Formula, Space group, Method, Frequency of the strongest IR mode [1/cm], Absolute infrared intensity of the most intense band [km/mol], Total infrared absorption intensity [km/mol], Maximum polar-mode LO frequency ω_LO [1/cm]
Na6(PO4)2·H2O, C2/c, DFT-r2SCAN, 3227, 2855, 10627, 3272
AsAuBa2, Fm-3m, r2SCAN+rVV10 and r2SCAN, 108, 1191, 1198, 148
F3SV, P21/c, r2SCAN+U and HSE06, 544, 507, 2108, 687
AgGaGeSe4, I-4, r2SCAN+rVV10 and r2SCAN, 241, 447, 1147, 292
C12H24INaO6, R-3, r2SCAN+rVV10 and r2SCAN, 1110, 516, 3699, 3118
CaCl18Cs2Ta6, R-3, DFT-r2SCAN, 214, 778, 3423, 327
FNaO4PY, C2/m, DFT-r2SCAN, 984, 1099, 5079, 1177
Cd4MgS5, R3m, r2SCAN+rVV10 and r2SCAN, 239, 1410, 2990, 394
pseudocubic P4Si3, P-43m, DFT-r2SCAN, 516, 1370, 2243, 532
O9P3Sn, P312, DFT-r2SCAN, 1011, 2871, 10442, 1352
CdZn2Se3, Cc, r2SCAN+rVV10 and r2SCAN, 201, 197, 1010, 243
HfO6SnSr2, P21/c, DFT-r2SCAN, 592, 1073, 8930, 727